When gaseous RuF3(OH) (name: trifluoro(hydroxo)ruthenium) is calculated with ωB97X-D3(BJ) (remark: a ground state's spin is unsure), the zero-point energy correction is 0.554 eV, the lowest harmonic vibrational wavenumber is 68 cm^-1 and the highest harmonic frequency ω_max is 3813 cm^-1. When gaseous (SiCl3)2O⁻ (doublet, anion of: hexachlorodisiloxane) is calculated with ωB97X-D3(BJ), the zero-point energy correction is 0.415 eV.